monoclinic hafnium dioxide, complex formed by a F-for-O substitution and a S-for-O substitution (F_O–S_O), charge 0, spin 1/2, on the O site with 3 Hf at a mean 2.08 Å and the O site with 3 Hf at a mean 2.08 Å, about C1 symmetry, nucleus: Hf with 7 O at 2.05 to 2.26 Å, 3.17 Å from the atom with the most spin by DD-PBE0 on HSE06 geometries (remark: this charge is never the stable one) -> local spin population from Voronoi analysis 0.140 electrons
4H-SiC (P63mc), Ta on Si's site, 4H polytype, charge 0, spin 1/2, on the quasi-cubic site of Si, about C1 symmetry, nucleus: Ta with 5 C at 2.02 to 2.92 Å, part of the defect and with the most spin by r2SCAN on HSE06 geometries (remark: not fully relaxed) -> local spin population from Voronoi analysis 0.577 electrons